Calculated properties

- amorphous ternary oxide containing indium and gallium in a mole ratio of 3 to 1, In atom (bonded to 5 O; 3.45 Å from the defect) (the lower in shift of 2 such) at an O vacancy with one H 3.7 Å away (charge -1; as H on metal; the missing O was bonded to 2 In and 1 Ga; the metals nearest to the vacant site are In at 2.0 Å, In at 2.0 Å, In at 3.4 Å, In at 3.4 Å and In at 3.5 Å): r²SCAN (remark: not checked against measurements; a learned potential made the glass; metals trap two of the electrons, and in HSE06 such forms are almost never as stable as charge +1; without the cell's charged background, about 0.2 eV higher per unit of positive charge; with the core hole its sign may differ) initial-state In 1s binding-energy shift (relative to its element's mean in the defect-free film) -0.18 eV, initial-state In 1s binding-energy shift (relative to the same atom without the defect) -0.57 eV
- amorphous ternary oxide containing indium and gallium in a mole ratio of 2 to 1, In atom (bonded to 6 O; 3.67 Å from the defect) (the higher in shift of 2 such) at an O vacancy (charge 0; the missing O was bonded to 2 In and 1 Ga; nearest metals In at 1.6 Å, Ga at 1.7 Å, In at 2.6 Å, In at 3.3 Å and In at 3.6 Å): r²SCAN (remark: not checked against measurements; a learned potential made the glass; with the core hole its sign may differ) initial-state In 1s binding-energy shift (relative to its element's mean in the defect-free film) -0.10 eV, initial-state In 1s binding-energy shift (relative to the same atom without the defect) 0.00 eV